Calculated properties

As measured, HfSiO4 (amorphous) has a band gap of 6.0 eV. At the PBE0@PBE level, hafnium silicate (HfSiO4) in #109 shows a calculated Eg of 6.04 eV.
According to PW91, the (001) surface of B20 MnSi in P213 (6.8 Å film) has a magnetization M of 0.87 μ_B/atom.
At the PBE level, the (10-10) facet of ZrTi2N3 in #164 (8.0 Å film) shows an average nearest-neighbor distance ⟨dNN⟩ of 2.034 Å, a z_max − z_min of the slab's atomic positions of 6.845 Å and a shortest nearest-neighbor distance of 1.937 Å.
As measured, Co (Fm-3m) has a saturation moment per atom of 1.8 μB (fcc). At the r2SCAN level, fcc cobalt shows a magnetization M of 1.86 μ_B/atom.
According to HSE06@PBE, a free-standing 2D crystal of PbSn3O4 in #99 (1 layer) has a calculated direct band gap of 3.713 eV.
According to r2SCAN, Hf4CN3 in #221 has an a-axis length of 4.541 Å.
According to optB86b-vdW, a free-standing 2D crystal of boron nitride (BN) in #187 (1 layer) has an energy of cleavage of 0.42 J m⁻².
According to PBEsol, Ni2GaAl in Fm-3m has a volume of 11.8 Å^3/atom.
At the WC level, ordered BaGe0.5Si0.5 in #38 shows a density of states within about 0.2 eV of the Fermi energy of 0.342 states/eV per atom.
At the LDA level, a neutral Li vacancy (site 4 of 4) in Li6Cl5Br in P2/m (24-atom cell, from the pure elements) shows a formation energy of 4.64 eV.
According to PBEsol, the (1 1 0) facet of NiRu in #123 (10.9 Å film) has a density of states within about 0.2 eV of the Fermi energy of 1.509 states/eV per atom.
At the RPBE level, SnGeSi2O8 in #6 (remark: doubtful: it includes the strain energy of another functional's geometry) shows a mixing energy relative to GeSiO4 and SnSiO4 in the Pmn21 structure of 16.72 meV/atom.
According to LDA, the (1 0 0) facet of SnSi5 in #119 (4.0 Å film, hydrogen-capped) has a valence band maximum below the vacuum level of 4.81 eV.
At the PBEsol level, SnSiGe4N8 in C2/m shows a calculated Eg of 1.45 eV.
At the PBEsol level, a neutral vacancy on the Mn sublattice (VMn) in CdMnSe2 in #8 (32-atom cell) (remark: doubtful: the moment doesn't fit the electron count, so bands are partly filled on this k-mesh) shows a calculated largest spacing between adjacent energy levels near the Fermi level of 0.855 eV and a calculated energy of the lowest unoccupied state relative to the highest occupied state of 0.000 eV.
According to WC, Ti substituting for Sc in ScOs2 in P63/mmc (1 in 12) has a density of states within about 0.4 eV of the Fermi energy of 0.921 states/eV per atom.